Simulation summary

gaseous InMeBr (name: bromo(methyl)indium) was studied in G0W0@ωB97X-D3(BJ)//ωB97X-D3(BJ) (remark: not checked against measurements), where its E_B of occupied level 7 (numbered from the HOMO, degenerate levels grouped) equals 13.5 eV, its E_B of occupied level 8 (numbered from the HOMO, degenerate levels grouped) equals 14.5 eV, its E_B of occupied level 9 (numbered from the HOMO, degenerate levels grouped) equals 22.2 eV, its E_B of occupied level 10 (numbered from the HOMO, degenerate levels grouped) equals 23.0 eV, its E_B of occupied level 11 (numbered from the HOMO, degenerate levels grouped) equals 24.7 eV and its E_B of occupied level 12 (numbered from the HOMO, degenerate levels grouped) equals 24.9 eV.
An O atom (of a hydroxyl; neighbours Zn at 2.07 Å (which has 4 O), Zn at 2.09 Å (4 O), Zn at 2.20 Å (4 O); H at 0.976 Å; 0.98 Å from the defect) at interstitial H (charge -1; as a hydroxyl; nearest metals Zn at 2.5 Å, Zn at 2.6 Å, Zn at 2.6 Å, In at 2.7 Å and In at 2.7 Å) in amorphous InZnO_x (In/Zn = 1/2) was studied in r²SCAN ΔSCF (remark: a learned potential made the glass; it may ionize in a larger cell; metals trap two of the electrons, and in HSE06 such forms are almost never as stable as charge +1; includes a lasting rearrangement of the glass; without the cell's charged background, about 0.2 eV higher per unit of positive charge), where its O 1s core-level binding energy shift relative to the O average in the defect-free film equals 1.46 eV.
Within PBEsol, a single Pt adatom on bare Ge(100), with buckled dimers (p(2×2)) (remark: the same calculation in r2SCAN+rVV10 missed its lab check on barriers; the adatom is metastable, as it's lower once it enters or rearranges the surface; it may sink or react before it hops) is found to have a ΔE_hop, easy direction of 0.314 eV and an E_d (hopping, second easiest direction) of 0.658 eV.
The (Na_{Cu} + Hᵢ) complex in Cu₂O (cuprous oxide) (Pn-3m, cubic) (charge +1, atom: Cu with 2 O at 1.98 to 1.99 Å and 2 Cu at 2.37 to 2.58 Å, 2.6 Å from the defect) was studied in r²SCAN ΔSCF (remark: such values missed their lab check, which had only other elements), where its Cu 2p core-level shift (CLS) referenced to the ideal bulk crystal equals 0.28 eV, its initial-state contribution to the Cu 2p core-level shift relative to the perfect crystal equals -0.17 eV and its final-state contribution to the Cu 2p core-level shift relative to the perfect crystal equals 0.45 eV.